r2SCAN gives an In atom (bonded to 6 O; 2.89 Å from the defect) at interstitial H (charge -1; as a hydroxyl; nearest metals In at 2.5 Å, Zn at 2.6 Å, In at 2.6 Å, Ga at 2.8 Å and Zn at 2.8 Å) in a-InGaZnO4 cooled at a rate of 3 × 10¹² K/s (remark: not checked against measurements; a learned potential made the glass; it may ionize in a larger cell; metals trap two of the electrons, and in HSE06 such forms are almost never as stable as charge +1; without the cell's charged background, about 0.2 eV higher per unit of positive charge; with the core hole its sign may differ) an In 1s binding energy shift in the initial-state approximation, relative to the In mean in the pristine film of -0.36 eV and a ΔEB(In 1s, initial state) with respect to the same site in the defect-free cell of -0.12 eV.